Calculated properties

crystal	space group	case	method	result
ZrV3B8	P6/mmm	-	DFT-HSE06	N(E) within ~0.4 eV of EF 0.270 states/eV per atom
CuPSe	Pnma	-	DFT-HSE06	N(E) within ~0.4 eV of EF 0.098 states/eV per atom
Al2MoNi	Cmmm	-	DFT-PBEsol	N(E) within ~0.4 eV of EF 0.628 states/eV per atom; largest normal-mode wavenumber at the simulation cell's Brillouin-zone center 347.4 cm⁻¹
SnGe2C	R3m	-	DFT (LDA)	N(E) within ~0.4 eV of EF 0.061 states/eV per atom
Ca3LaFe4C4	I4mm	-1.5% (100) biaxial strain, out-of-plane dimension fixed	DFT-r2SCAN	N(E) within ~0.4 eV of EF 0.740 states/eV per atom; strain-induced change in total energy 4.493 meV per atom; half-trace of the in-plane stress tensor (compression negative) -2.892 GPa
HfCo2Ag	P4/mmm	-	DFT (LDA)	N(E) within ~0.4 eV of EF 0.947 states/eV per atom; spin polarization near the Fermi level -49.76 %; largest on-site spin moment 0.454 Bohr magnetons
Co4Al3Ge	Pmmm	-	DFT-HSE06	N(E) within ~0.4 eV of EF 0.284 states/eV per atom; spin polarization near the Fermi level 3.57 %; largest on-site spin moment 0.925 Bohr magnetons
VW	Pm-3m	1/1 SL	DFT-r2SCAN	N(E) within ~0.4 eV of EF 0.871 states/eV per atom; orientationally averaged unscreened plasma frequency 7.821 eV; ρ0λ averaged over transport directions 5.601 10⁻¹⁶ Ω m²